Calculated properties

We ran ωB97X-D3(BJ) on gaseous SiFBr2I⁻ (doublet, anion of: dibromofluoroiodosilane) and found that its zero point energy (ZPE) is 0.147 eV, its lowest harmonic frequency is 45 cm⁻¹ and its highest harmonic frequency is 823 cm⁻¹. When gaseous ReI4⁺ (triplet, cation of: rhenium tetraiodide) is calculated with ωB97X-D3(BJ), the zero point energy (ZPE) is 0.082 eV, the lowest harmonic frequency is 54 cm⁻¹ and the highest harmonic frequency is 274 cm⁻¹. When gaseous Ir(iPr-amd)(CO)2⁻ (doublet, anion of: dicarbonyl(N,N'-diisopropylacetamidinato)iridium) is calculated with ωB97X-D3(BJ), the zero point energy (ZPE) is 7.077 eV. We ran ωB97X-D3(BJ) on gaseous CHF2OCH3 (name: difluoromethyl methyl ether) and found that its zero point energy (ZPE) is 1.799 eV. When gaseous Ge(OH)2⁺ (doublet, cation of: dihydroxogermanium) is calculated with ωB97X-D3(BJ), the zero point energy (ZPE) is 0.730 eV, the lowest harmonic frequency is 228 cm⁻¹ and the highest harmonic frequency is 3792 cm⁻¹. We ran ωB97X-D3(BJ) on gaseous Pt(CO)⁻ (doublet, anion of: carbonylplatinum) and found that its zero point energy (ZPE) is 0.190 eV. When gaseous CClBrI (name: bromochloroiodomethyl radical) is calculated with ωB97X-D3(BJ), the zero point energy (ZPE) is 0.163 eV. We ran ωB97X-D3(BJ) on gaseous GeCl2(py) (name: dichloro(pyridine)germanium) and found that its zero point energy (ZPE) is 2.570 eV. When gaseous TaCl4(OMe) (name: tetrachloro(methoxo)tantalum) is calculated with ωB97X-D3(BJ), the zero point energy (ZPE) is 1.303 eV. When gaseous Ir(hfac)(cod)⁺ (doublet, cation of: (1,5-cyclooctadiene)(hexafluoroacetylacetonato)iridium) is calculated with ωB97X-D3(BJ), the zero point energy (ZPE) is 6.934 eV. We ran ωB97X-D3(BJ) on gaseous GaMe2Et⁻ (doublet, anion of: ethyldimethylgallium) (remark: the ion is at best metastable) and found that its zero point energy (ZPE) is 3.646 eV. We ran ωB97X-D3(BJ) on gaseous BMe3(AsH3)⁻ (doublet, in loosely held pieces, anion of: (arsine)trimethylboron) and found that its zero point energy (ZPE) is 3.685 eV. When gaseous WSCl3⁻ (triplet, anion of: trichlorosulfidotungsten) is calculated with ωB97X-D3(BJ), the zero point energy (ZPE) is 0.125 eV, the lowest harmonic frequency is 17 cm⁻¹ and the highest harmonic frequency is 534 cm⁻¹. When gaseous W(O)H (name: hydridooxotungsten) is calculated with ωB97X-D3(BJ), the zero point energy (ZPE) is 0.215 eV. We ran ωB97X-D3(BJ) on gaseous ZnHEt⁺ (doublet, cation of: ethylhydridozinc) and found that its zero point energy (ZPE) is 1.846 eV. We ran ωB97X-D3(BJ) on gaseous IrCp(NCMe) (name: (acetonitrile)(cyclopentadienyl)iridium) and found that its zero point energy (ZPE) is 3.574 eV.